Simulation summary

| formula | case | method | remark | result |
|---|---|---|---|---|
| bare Si(100), with buckled dimers (p(2×2)) | band of the N-C stretch of CH2 bonded to C and N (mixed with the rock of CH3 bonded to C; the lower in wavenumber of 2 such; 2 modes per cell) at the reacting site after the step Hf(NEtMe)4 → Hf(NEtMe)3* + NEtMe*, 1.2 nm² cell | rev-vdW-DF2 | not checked against measurements; the product may have lower forms | surface-normal component of the infrared intensity per cell 5.3 km/mol |
| α-cristobalite SiO2(101) slab bearing 4.9 single silanols (≡Si-OH) per square nanometer of surface | band of the O-H stretch of OH bonded to Hf (the highest in wavenumber of 3 such; one mode per cell) at the reacting site before the step Hf-O-H* + SiH3(NiPr2) → Hf-O-SiH3* + HNiPr2 (earlier: HfCl4 binds at O-H and loses Cl as HCl, then H2O replaces the grafted group's Cl with OH, releasing HCl (three times)), simulation cell of 1.6 nm² | DFT (PBEsol) | not checked against measurements; rough, from few k-points | absolute IR intensity A per cell (E ∥ surface, both directions summed) 76 km/mol |
| fully passivated Ge(100)-2×1 with one OH on each dimer atom along one side of the row and one H on each along the other | band of the O-H stretch of OH bonded to Ge and Hf (one mode per cell) at the reacting site after the step O-H* + HfCl4 → O-HfCl3* + HCl, simulation cell of 1.3 nm² | rev-vdW-DF2 | not checked against measurements; the product may have lower forms | surface-normal component of the infrared intensity per cell 22 km/mol |
| amorphous Al2O3 with 7.2 F per nm² | band of the Al-F stretch of F bonded to Al (the higher in wavenumber of 2 such; one mode per cell), 1.1 nm² cell | rev-vdW-DF2 | not checked against measurements; one small patch, and a learned potential made the glass | surface-normal component of the infrared intensity per cell 22 km/mol |
| hydroxyl-terminated monoclinic HfO2(-111) with 2.3 terminal and 2.3 bridged OH per nm² | band of the skeletal bend at Hf bonded to F and six O (mixed with the W-O stretch of O bonded to three Hf and W; the highest in wavenumber of 4 such; one mode per cell) at the reacting site after the step O-H* + WF6 → O-WF5* + HF, simulation cell of 1.3 nm² | DFT (PBEsol) | not checked against measurements; the product may have lower forms | surface-normal component of the infrared intensity per cell 130 km/mol |
| fluorinated MgO(111), with 13.1 bridging F per nm² | band of the antisymmetric Mg-F stretch of F bonded to three Mg (mixed with the motion of the slab's own bonds; 15 modes per cell), simulation cell of 0.9 nm² | r²SCAN+rVV10 | not checked against measurements | surface-normal component of the infrared intensity per cell 0.0 km/mol |
| H-terminated Si0.5Ge0.5(100)-(2×1) (one H per dimer atom) | band of the Ge-H stretch of GeH bonded to two Ge and Si (one mode per cell) at the reacting site before the step Si-H* + Hf(NMe2)4 → Si-Hf(NMe2)3* + HNMe2, simulation cell of 1.2 nm² | DFT (PBEsol) | not checked against measurements; one random arrangement of the alloy | surface-normal component of the infrared intensity per cell 15 km/mol |
| β-Si3N4(0001) (NH2: 6.0 nm⁻², NH: 6.0 nm⁻²) | band of the rock of CH3 bonded to Si (the highest in wavenumber of 4 such; 2 modes per cell) at the reacting site after the step N-H* + SiMe3(NMe2) → N-SiMe2(NMe2)* + CH4, simulation cell of 1.5 nm² | r²SCAN+rVV10 | not checked against measurements; the product may have lower forms | surface-normal component of the infrared intensity per cell 4.9 km/mol |